Computed values

According to r2SCAN on HSE06 geometries, a Sb_{Y} center in cubic yttrium oxide (charge -3, spin 1/2, on the Y site with 6 O at a mean 2.28 Å, about C2 symmetry, nucleus: O with 4 Y at 2.19 to 2.33 Å, 3.73 Å from the atom with the most spin, mean of 2 alike) (remark: this charge is never the stable one) has a ¹⁷O nuclear quadrupole coupling e²Qq/h of -0.61 MHz and a ∫(ρ↑ − ρ↓) dV over the atom's Voronoi cell of 0.049 electrons.
According to r2SCAN+rVV10, the reaction Sn-O + NH3 → Sn-NH2 + H-O of one molecule with one Sn-O bond in glassy SnO2 (for one representative 2.06 Å Sn–O bond, attacked Sn coordinated by 5 O, leaving O by 3 Sn, at 119° and 131° to the breaking bond) (remark: this method missed its lab check on reaction energies; a learned potential made the glass; other bonds change too; the search is unsure in glasses with a metal) has a reaction Gibbs energy at 25 °C and 1 bar partial pressure of each gas of 2.59 eV, a reaction Gibbs energy at 400 °C and 1 bar partial pressure of each gas of 3.27 eV and a reaction Gibbs energy at 900 °C and 1 bar partial pressure of each gas of 4.14 eV.
At the BEEF-vdW on rev-vdW-DF2 geometries level, an ordered monolayer of the carboxylic acid C7H5F9O2 (R-COOH → RCOO* + H*, R = 1H,1H,2H,2H-perfluorohexyl, H* on a surface anion) on bare (-111)-oriented monoclinic ZrO2 surface (2.25 molecules per square nanometre, with 1 in the computational cell) (remark: not checked against measurements) shows an average reaction energy per adsorbate (uncoated surface and gas as reference, negative = favourable) of -2.33 eV.
According to rev-vdW-DF2 with HSE06 band edges, a Rh_{Mo} center in 3R-molybdenum disulfide (using elemental reference phases for the atomic chemical potentials) (remark: not checked against measurements) has a midgap formation energy of 3.98 eV and a lowest-formation-energy charge state at midgap of -1 e.
At the r2SCAN level, an In atom (bonded to 5 O and 1 H; to 6 O without the defect; 1.90 Å from the defect) at an O vacancy with one H 3.8 Å away (charge -1; as H on metal; the missing O was bonded to 3 In and 1 Zn; the metals nearest to the vacant site are Zn at 1.8 Å, In at 1.8 Å, In at 2.2 Å, Zn at 2.9 Å and In at 3.2 Å) in amorphous In-Zn-O with In:Zn = 2:1 (remark: such values missed their lab check, which had only other elements; a learned potential made the glass; it may ionize in a larger cell; metals trap two of the electrons, and in HSE06 such forms are almost never as stable as charge +1) shows a ¹¹⁵In NMR quadrupolar coupling parameter C_Q of 123 MHz and an EFG asymmetry parameter η of 0.55.
According to LDA, Sr,W-codoped polar orthorhombic Hf0.5Zr0.5O2 (Pca2₁) with 3.12% Sr and 3.12% W on the cation sites (zero stress, one Hf15Zr15SrWO64 SQS supercell, coherent switching path through the t-phase) (remark: not checked against measurements) has a relative energy of the reversed state (initial state = 0, dopants not redistributed) of -5.1 meV per formula unit and a switched charge density along c divided by two (Ps) of 55.8 μC/cm2.
At the r2SCAN level, fcc Cu Σ3(111)[1-10] symmetrical tilt grain boundary with La solute (optimal segregation site, A = 0.66 nm² per solute atom) shows a shortest La–Cu interatomic distance involving the solute of 2.68 Å, an atoms-in-molecules (AIM) charge of the La solute atom of 1.09 e and a V_Voronoi of the La solute of 14.1 Å3.
According to TASK, N on O's site near the interface of amorphous Al2O3 on amorphous InGaZn4O7 (2.2 Å into the amorphous InGaZn4O7 from interface 1) (remark: one site in one model; the glass itself may hold the carrier; includes a wider rearrangement of the stack; the same calculation in HSE06 missed its lab check) has a +5/+4 CTL referenced to the VBM of amorphous InGaZn4O7 of 0.33 eV and a +4/0 CTL referenced to the VBM of amorphous InGaZn4O7 of 0.23 eV.
At the CCSD(T)//ωB97X-D3(BJ) level, the gas-phase ion-pair formation e⁻ + Si(OH)(OEt)2 → Si(OEt)2⁺ + OH⁻ + e⁻ (remark: not checked against measurements) shows a minimum energy thermochemically required for the reaction at 0 K of 9.97 eV.
According to r2SCAN+rVV10, the ligand transfer Cl* + Si(CH3)3(NMe2) → NMe2* + SiCl(CH3)3, which hands NMe2 to a top Cu atom (originally bonded to 3 Cl) on (110) CuCl (1.60 nm² surface cell) (remark: the whole slab distorted, so it may not be the real surface) has a N-Cu separation at the saddle point (bond formed in the reaction) of 1.89 Å, a Si-Cl separation at the saddle point (bond formed in the reaction) of 2.26 Å, a silicon-nitrogen distance in the transition-state geometry, for the bond that breaks of 2.76 Å, a length of the shortest of 3 scissile Cl-Cu bonds in the transition-state geometry of 2.22 Å, a Cl–Cu separation at the saddle point (longest of 3 bonds broken in the reaction) of 2.69 Å and a lower bound on the imaginary frequency of the transition state of 94 1/cm.
At the rev-vdW-DF2 level, a 6-atom Zn cluster on Si(111), with one CH3 on each top Si atom (unreacted with the surface) (remark: the same calculation in r2SCAN+rVV10 missed its lab check; may include a change of the surface itself; a larger cell may hold a lower, longer shape) shows an energy of the heaped or upright form relative to the flat-lying form of -0.20 eV.
At the harmonic transition-state theory on optB88-vdW//rev-vdW-DF2 level, CH3OH(a) → CH3O(a) + H(a) on the Mo(321) surface with a preadsorbed iodine density of 6.3 atoms/nm² (surface cell area 1.11 nm²) (remark: the same calculation in rev-vdW-DF2 missed its lab check on clean surfaces' barriers; the layer rearranges into a higher form than its reference, and a lower one may exist; any barrier to entering the layer is left out) shows a common logarithm of the reaction probability per surface collision from the gas phase at 300 °C, layer blocking not included of -1.1.
According to HSE06 ΔSCF on r2SCAN geometries, an In atom (neighbours O at 2.10, 2.11, 2.23 and 2.51 Å; H at 1.79 Å; nearest metal In at 3.30 Å; 1.79 Å from the defect) at interstitial H (charge -1; as H on metal; nearest metals In at 1.8 Å, Ga at 2.3 Å, In at 2.9 Å, In at 2.9 Å and In at 3.7 Å) in a-InGaZnO (In:Ga:Zn = 10:1:1) (remark: not checked against measurements; a learned potential made the glass; usually not the lowest form at this charge; without the cell's charged background, about 0.2 eV higher per unit of positive charge) has an In 3d core-level binding energy shift relative to the In average in the defect-free film of -0.36 eV.
At the HSE06 ΔSCF on r2SCAN+rVV10 geometries level, a surface Hf atom (bonded to 6 O, and to F of the adsorbate; 4.0 Å below the adsorbate-free surface's top heavy atom) beside reacted ClF3 (split into ClF2 (on Hf) and F (on Hf)) on non-crystalline HfO2 carrying 6.7 fluorine atoms per nm² of surface (adsorbate coverage of 0.84 per nm²) (remark: its lab check passed, but had no case like this; one small patch, and a learned potential made the glass; the surface is metastable, as it has a lower form; its calibration, in a metal, may not carry over; other products may be lower; less sure for a transition metal in a compound) shows an EB(Hf 4f7/2) (adsorbate-free surface E_vac = 0, calibrated to one experimental line) of 21.88 eV.
At the PBEsol on HSE06 geometries level, a Fe_{Si} center in 3C-silicon carbide (3C polytype, charge 0, spin 2, about C3v symmetry, nucleus: C with 3 Si at 1.88 to 1.90 Å and 1 Fe at 1.99 Å, 1.99 Å from the atom with the most spin) (remark: may be spin-contaminated) shows an A_iso(¹³C) of -4.23 MHz, a ¹³C anisotropic hyperfine parameter b (A∥ = a + 2b) of -0.85 MHz and a ∫(ρ↑ − ρ↓) dV over the atom's Voronoi cell of 0.012 electrons.
At the binary-encounter-Bethe (BEB) theory on G0W0 levels//ωB97X-D3(BJ) level, gaseous PtBr (name: platinum monobromide) (remark: not checked against measurements) shows a total electron-impact ionization cross section Q_ion(70 eV) of 12.1 Å², a total electron-impact ionization cross section Q_ion(100 eV) of 11.5 Å², a total electron-impact ionization cross section Q_ion(200 eV) of 8.96 Å², a total electron-impact ionization cross section Q_ion(500 eV) of 5.22 Å² and a total electron-impact ionization cross section Q_ion(1000 eV) of 3.15 Å².